Rh2CuTi3 in P4/mmm was studied in LDA, where its mean density of states in a window of roughly ±0.2 eV centred on EF equals 1.123 states/eV per atom.

Within r2SCAN+SOC, ZnIrMo in P4mm is found to have a mean density of states in a window of roughly ±0.2 eV centred on EF of 0.383 states/eV per atom.